formula	symmetry	case	theory	theoretical energy gap [eV]	measured
AlGaMgSeSTe2	P1	+1.5% biaxial strain in (010), no Poisson relaxation	GW (G₀W₀@r2SCAN)	3.10	-
LiInCu4	F-43m	-	PBEsol	0.00	-
2H-tin disulfide	P-3m1	-	RS-DDH	2.32	band gap = 2.2 eV (298 K, direct)
In4GeSb2Se	I-42m	-	HSE06	0.23	-
VSr3AsO8	R3m	-	PBEsol	3.91	-
hcp aluminum	P63/mmc	-	HSE06	0.00	Al (phase not stated): band gap = 0 eV (a metal, no gap)
SnZrS2Te2	P3m1	uniaxial strain ∥ [11-20]: +0.75%	HISS	0.00	-
Ba2SeS2	C2/m	-	DD-RSH-CAM	2.84	-
SbInF6	R-3	-	LDA	3.00	-
Sc6Ga2C	Fm-3m	on the lattice of Sc6Ga2O	PBEsol	0.00	-
Y3SbSe2	Immm	at the lattice parameters of Y3SbTe2	HSE06	0.00	-
CuGeBi	F-43m	-	M06-SX	0.00	-